Computed values

formula; symmetry; case; functional; result
zinc-blende ZnS; -; +1.6% equibiaxial strain in (110), other strain components zero; PET-MAD-S 1.6 (machine-learned potential); lowest zone-center optical phonon frequency (negative if imaginary) 260.4 1/cm
manganese thiogallate; I-4, no. 82; -; DFT (LDA); largest local magnetic moment (spin contribution) 4.489 μB